Calculations on H2(ads) → 2 H(ads) on Mo(321) covered with 5.4 SiCl nm⁻² (simulation cell of 1.11 nm² in the surface plane) with harmonic transition-state theory on r²SCAN+rVV10//rev-vdW-DF2 (remark: the same calculation in rev-vdW-DF2 missed its lab check on clean surfaces' barriers; the layer is metastable) yield a log10(sr) at 300 °C, with sr the reactive sticking coefficient without blocking by the layer of 0.0.

With optB88-vdW//r²SCAN+rVV10, we obtain for the reaction Ru(chd)(CO)3 → C9H7O3Ru* + H* (by C-H scission, on the surface's metal atoms; Ru(chd)(CO)3 = tricarbonyl(1,3-cyclohexadiene)ruthenium) at a full inhibitor layer of acetylacetone (enol) (bound by Hacac → C5H7O2* + ½ H2; 3.4 per nm²), less one molecule per cell, on clean TiN (100) facet (lateral cell area: 1.78 nm²) (remark: not checked against measurements; from a constrained structure, not a true saddle) an ETS relative to the separated reactants of 1.62 eV and a ΔETS = ETS(with inhibitor) − ETS(without inhibitor), best site on each surface of 1.79 eV.